First-principles data

At the r²SCAN-D4//ωB97X-D3(BJ) level, the gas-phase dissociative ionization e⁻ + AlCl(OEt) → Al(OEt) + Cl⁺ + 2 e⁻ (remark: not checked against measurements) shows a thermochemical threshold Eth(0 K) of 16.31 eV.
At the B2GP-PLYP-D3(BJ)//ωB97X-D3(BJ) level, the gas-phase dissociative ionization e⁻ + TaCl(NMe2) → Ta(NMe2) + Cl⁺ + 2 e⁻ (remark: not checked against measurements; a ground state's spin is unsure; spin-contaminated) shows a thermochemical threshold Eth(0 K) of 17.93 eV.
At the B2GP-PLYP-D3(BJ)//ωB97X-D3(BJ) level, the gas-phase dissociative electron attachment e⁻ + Ir(Me-amd)(C2H4)2 → Ir(Me-amd)(C2H4)⁻ + C2H4 (Me-amd: N,N'-dimethylacetamidinato) (remark: not checked against measurements) shows a thermochemical threshold Eth(0 K) of 1.42 eV.
According to CCSD(T)//ωB97X-D3(BJ), dissociative ionization of gaseous MoO2F2 into MoOF2 + O⁺ + 2 e⁻ by electron impact (remark: not checked against measurements; a large triples correction) has a thermochemical threshold Eth(0 K) of 19.93 eV.
At the B2GP-PLYP-D3(BJ)//ωB97X-D3(BJ) level, the gas-phase dissociative electron attachment e⁻ + PCl2(SMe) → PCl2⁻ + SMe (remark: not checked against measurements) shows a thermochemical threshold Eth(0 K) of 1.08 eV.
According to ωB97M-V//ωB97X-D3(BJ), the gas-phase dissociative ionization e⁻ + Mo(CO)4(NMe3) → Mo(CO)3(NMe3)⁺ + CO + 2 e⁻ (remark: not checked against measurements; far from the other functionals) has a thermochemical threshold Eth(0 K) of 8.05 eV.
According to r²SCAN-D4//ωB97X-D3(BJ), dissociative electron attachment to gas-phase TeBr producing Te⁻ and Br (remark: not checked against measurements) has a thermochemical threshold Eth(0 K) of 0.41 eV.
According to PBE0-D3(BJ)//ωB97X-D3(BJ), the I⁻ + SnBr3⁺ ion-pair channel of gas-phase SnBr3I under electron impact (remark: not checked against measurements) has a thermochemical threshold Eth(0 K) of 7.63 eV.